1. O-doped layered hexagonal Al₀.₇₅Sc₀.₂₅N, held flat, with O on 6.25% of anion sites and 2.08% of cation sites vacant for compensation, clamped to the wurtzite phase's (0001) plane at +3% biaxial strain, one quasi-random Al35Sc12N45O3 cell: r2SCAN+rVV10 effective coordination number of O 3.0, mean bond length of O 1.914 Å
2. Pca2₁ HfO₂ with Sr on 6.25% and Ta on 12.5% of the cation sites, stress-free, one quasi-random Hf26Ta4Sr2O64 cell: r2SCAN+rVV10 effective coordination number of O 3.2, mean bond length of O 2.120 Å